crystal & system & method & remark & result \\
\hline
(2×1)-reconstructed Si(100) surface with each dimer atom capped by a single H & etch step (*Si)2SiBr2 + HBr(g) → (*Si)SiBr3 + *SiH (HBr breaking the Si-Si back bond; once the site has reacted with 1 HBr), simulation box with 1.18 nm² in-plane area & r2SCAN+rVV10 & its k-points omit Γ, so the gap may be too wide & slab HOMO energy vs. vacuum before the reaction step -5.41 eV; energy of the lowest unoccupied state of the initial slab, referenced to vacuum -3.68 eV \\
near-interface oxygen vacancy in a-SiO₂/a-InGaZnO₄ & 0.1 Å from interface 2 in a-SiO₂, coordinated by 2 In and 1 Si & TASK & one site in one model; a nearby site is lower; a lower state of another sort isn't counted; the same calculation in HSE06 missed its lab check & +2/0 CTL referenced to the VBM of amorphous InGaZnO₄ 1.02 eV \\
AlH(CH₃)₂I(a) → AlH(CH₃)I(a) + CH₃(a) at the Al-terminated Al₃Ta(110) surface & - & r2SCAN+rVV10//rev-vdW-DF2 & this method puts whole depositions too far uphill & ΔEr (each adsorbed species calculated separately) -0.45 eV \\
gas-phase bond fission of TaCl₃I yielding TaCl₃ + I & - & r2SCAN-D4//ωB97X-D3(BJ) & not checked against measurements; includes a large, rough spin-orbit shift; a ground state's spin is unsure & BDE at 0 K 3.00 eV \\
first transition state in the aqueous cleavage of the Si-O bond of Si(OH)3-OTi(OH)3 (a cluster model of a silicate of Ti) by F⁻ & 3 further explicit waters, etchant at 1 mol/L, associative path; at this point: Si-F forms & ωB97M-V/SMD//B3LYP-D4 & - & Wiberg index of the scissile Si–O bond to the leaving group 0.71; IAO charge on the central Si atom 1.90 e; leaving-oxygen IAO charge -0.88 e; forming-bond Si–F Wiberg index 0.22 \\
amorphous In-Ga-Zn-O (In:Ga:Zn = 1:3:2) & O atom (bonded to 1 In, 1 Ga and 2 Zn at 1.94 to 2.19 Å) (the lower in coupling of 2 such), defect-free quenched configuration #3 & r2SCAN with semicore states & such values missed their lab check; a learned potential made the glass & C_Q(¹⁷O) 1.45 MHz \\
SiH₃(NiPr₂) on F-terminated wurtzite ZnO(101̄0), 11.9 F per nm² & non-dissociative adsorption, θ = 0.75 nm⁻² & r2SCAN+rVV10 & not checked against measurements; the surface is metastable, as it has a lower form; a bond of the surface opens & adsorption energy E_ads (negative = exothermic) -1.36 eV \\
α-cristobalite SiO₂ cut along the (101) plane and hydroxylated to 4.9 Q³ Si–OH groups per nm² & etch step (*O)3SiCl + H2O(g) → (*O)3Si(OH) + HCl(g) (H2O replacing Cl), simulation box with 1.63 nm² in-plane area & r2SCAN+rVV10 & not checked against measurements & reactant adsorption energy (negative if bound) -0.75 eV; energy of reaction for infinitely separated reactants and products -0.21 eV; reaction energy ΔEr (free reactants to adsorbed products, desorption excluded) -0.65 eV; energy required to desorb the volatile reaction product 0.44 eV \\
amorphous Si₂₈B₂₄N₅₄C₈H₁₀ cell representing SiBCN with 8 at.% H & one Ar atom, site of lowest insertion energy in one supercell, nearest atom of the unperturbed glass 3.04 Å from its center, tightest contact Ar–H 3.03 Å & r2SCAN on r2SCAN+rVV10 geometries & not checked against measurements; the glass is a bond-switching model & E_sol (vs. free gas, < 0 if bound) -0.08 eV \\
chlorinated (1̄11) facet of m-HfO₂ carrying 9.2 Cl per square nanometre & top Hf atom (originally bonded to 4 O and 3 Cl) carrying 2 C2H5 (the surface has 2 Cl fewer), periodic surface cell, 1.31 nm² in area & r2SCAN+rVV10 & includes the strain of a crowded layer & Bader charge of the Hf atom 2.37 e; Q_Bader(ligands, total) -0.94 e; Hf atom outward displacement 2.51 Å; shortest hafnium–surface bond length 2.10 Å; number of bonds still linking the Hf atom to the surface 4 \\
reaction LaHCl₂(g) + e⁻ → LaCl₂⁻(g) + H(g) & - & PBE0-D3(BJ)//ωB97X-D3(BJ) & not checked against measurements & thermochemical threshold Eth(0 K) 1.65 eV \\
melt-quenched amorphous InGaZnO₄ (quench rate 3 K/ps) & Zn atom (bonded to 4 O; 2.81 Å from the defect) at interstitial H (charge -1; as a hydroxyl; nearest metals In at 2.5 Å, Zn at 2.6 Å, In at 2.6 Å, Ga at 2.8 Å and Zn at 2.8 Å) & r²SCAN & such values missed their lab check; a learned potential made the glass; it may ionize in a larger cell; metals trap two of the electrons, and in HSE06 such forms are almost never as stable as charge +1 & ⁶⁷Zn quadrupolar coupling constant C_Q 16.1 MHz; asymmetry parameter of the nuclear quadrupole interaction 0.77 \\
amorphous In-Ga-Zn-O (In:Ga:Zn = 2:3:1) & In atom (bonded to 6 O; to 5 O without the defect; 3.76 Å from the defect) at interstitial H (charge -1; as H on metal; nearest metals Ga at 1.5 Å, Ga at 1.9 Å, Ga at 3.1 Å, Ga at 3.6 Å and In at 3.8 Å) & HSE06 on r2SCAN geometries & such values missed their lab check, which had only other elements; a learned potential made the glass; usually not the lowest form at this charge; includes a lasting rearrangement of the glass & ¹¹⁵In quadrupolar coupling constant C_Q -286 MHz \\
Ni(Me-amd) adsorbed on Ni/Si-terminated NiSi(111) & Me-amd: N,N'-dimethylacetamidinate & rev-vdW-DF2 & this method missed its lab check & ΔE_form (ref. Ni(s), CH₄(g), NH₃(g), H₂(g)) 1.94 eV \\
(La, Ta)-codoped t-HfO₂ (P42/nmc) with dopants on 6.25% and 6.25% of cation sites, respectively & Hf₂₈La₂Ta₂O₆₄ SQS supercell, one configuration, matched to the polar phase's (001) plane at 0% biaxial strain, own lowest-energy orientation & GGA-PBEsol & not checked against measurements; the tetragonal cell is distorted, and is tetragonal only on average & average high-frequency dielectric constant ε∞ 5.14 \\
anatase cell of 8 TiO₂ units with 1 Y and 1 Ta occupying Ti positions & lowest-energy configuration in the search, zero-stress geometry, symmetry P1, a ≤ b along the parent anatase axes, single-domain crystal at constant strain, 0 K & GGA-PBEsol & the same calculation in r2SCAN+rVV10 missed its lab check; the cell is polar, so this may be a frozen ferroelectric's response & lowest eigenvalue of ε(0) 22.5; intermediate principal value of the static permittivity tensor 58.1; largest principal static dielectric constant 60.3 \\
N-doped amorphous In-Zn-O (one N_O, In:Zn = 2:1) & original O-site coordination: 1 Zn + 3 In at 1.98, 2.12, 2.12 and 2.59 Å, respectively & DD-PBE0 & a learned potential made the glass; not checked against measurements, and a related check on crystals missed; one site in one model & reaction energy Er for occupying the vacant O site from ½N₂ (charge state going from 0 to -1, electron chemical potential at the CBM, negative if downhill) -0.27 eV; reaction energy Er for occupying the vacant O site from ½N₂ (charge state going from +2 to -1, electron chemical potential at the CBM, negative if downhill) 0.76 eV \\
one Li interstitial in FSG (SiOF) with 7% F & q = +1, mean over supercells & DD-PBE0 on r2SCAN geometries & not checked against measurements; the glass is a bond-switching model & energy barrier to migrate 10 Å from the most stable site 0.70 eV \\
aqueous cleavage of the Si-Si bond of Si(SiH3)(PH2)(OH)-SiH3 (a cluster model of silicon with phosphorus) by HF & 1 M etchant, 3 more waters treated explicitly, associative channel & LC-ωPBE-D3(BJ)/SMD//B3LYP-D4 & this method missed its lab check; the change with temperature is unreliable & log10 of the pseudo-first-order Eyring rate constant per bond in s⁻¹ at 80 °C and 1 mol/L etchant -4.9 \\
fluorinated α-Al₂O₃ (0001) surface with an F coverage of 15.3 nm⁻² & reaction Al* + 3 F* + PEt3(g) → Al vacancy + AlF3(PEt3)(g) at a top Al atom (originally bonded to 3 O and 3 F), periodic surface cell, 1.37 nm² in area & ωB97M-V//r2SCAN+rVV10 & not checked against measurements & overall ΔE per removed atom 3.02 eV \\
clean GaAs(110) & etch step Cl2(g) → Cl (on 1 As) + Cl (on 1 Ga) (Cl2 breaking its Cl-Cl bond), periodic surface cell, 1.35 nm² in area & transition-state theory on HSE06-D3(BJ)//r2SCAN+rVV10 & not checked against measurements; a barrierless path may exist & log₁₀ k at 25 °C (k in s⁻¹, from the initial state) 11.0; log₁₀ k at 250 °C (k in s⁻¹, from the initial state) 11.6; log₁₀ k at 600 °C (k in s⁻¹, from the initial state) 11.9 \\
Pt(CH3)3Cp adsorbed on Si-terminated PtSi(011) (axes b < a < c) & - & r2SCAN+rVV10//rev-vdW-DF2 & the same calculation in rev-vdW-DF2 missed its lab check & formation energy (against Pt(CH3)3Cp(g)) -1.06 eV; energy of formation from Pt(s), CH₄(g) and H₂(g) 9.21 eV \\
clean (110) facet of Mo & tetrakis(dimethylamido)hafnium adsorbed, 1.12 nm² of surface per supercell & rev-vdW-DF2//r2SCAN+rVV10 & this method missed its lab check on desorption & ΔE_ads for the molecularly adsorbed state (negative = stable) -3.24 eV \\
intermediate in the gas-phase exchange of ligands between AlH(CH₃)₂ and Al(C₂H₅)₃ to give AlH(C₂H₅)(CH₃) and Al(C₂H₅)₂(CH₃) & total spin 0, having both the existing and the new bonds & ωB97M-V//ωB97X-D3(BJ) & not checked against measurements & enthalpy change from the free reactants at 298 K -90.0 kJ/mol \\